Simulation summary

[DFT (r2SCAN)] InGaZnO4 (amorphous, low density, 5.53 g/cm³), O atom (neighbours Ga at 1.85 Å (which has 4 O), Zn at 1.86 Å (2 O), Ga at 1.87 Å (4 O); 3.16 Å from the defect) at an O vacancy (charge +1; the missing O was bonded to 2 Ga and 2 Zn; nearest metals Zn at 1.8 Å, Ga at 2.1 Å, Ga at 2.4 Å, Zn at 2.6 Å and Ga at 3.1 Å) (remark: a learned potential made the glass; this form is never the stable one in HSE06): integrated s spin density within the atom's PAW sphere = 0.008 electrons, p-projected spin density integrated over the atomic PAW sphere = 0.097 electrons